Simulation summary

* Ti2Fe7 in Fmmm: MACE-MPA-0 (machine-learned potential) formation energy -0.2 eV/atom
* tetragonal V₂BiRbO₆ in No. 121: WC (remark: doubtful: it includes the strain energy of another functional's geometry) formation energy -2.0 eV/atom
* orthorhombic Hf₂InYO₇ in No. 74: BLYP (remark: doubtful: it includes the strain energy of another functional's geometry) formation energy -3.2 eV/atom
* Ga2Si2O7 in C2/m: SCAN formation energy -2.6 eV/atom
* monoclinic BiCsF₄ in No. 5: LDA (remark: doubtful) formation energy -2.8 eV/atom
* Ag3Cu3Ga2 in Pmmm: PET-OMat-S (machine-learned potential) formation energy 0.0 eV/atom
* CrRu2ZnGa in Pmmn: optB86b-vdW (remark: doubtful: it includes the strain energy of another functional's geometry) formation energy 0.0 eV/atom
* hexagonal GaRuMg₂ in No. 194: WC (remark: doubtful: it includes the strain energy of another functional's geometry) formation energy -0.2 eV/atom